{"formula": "La-Ti-Pt-Zn compound LaTiPt₂Zn", "sg": "I4̄m2, no. 119", "case": "+0.75% biaxial strain parallel to (100)", "xc": "HSE06", "DOS within ~0.2 eV of EF [states/eV per atom]": 0.727, "energy relative to the unstrained structure [meV/atom]": 0.750, "mean biaxial stress (tension positive) [GPa]": 0.794}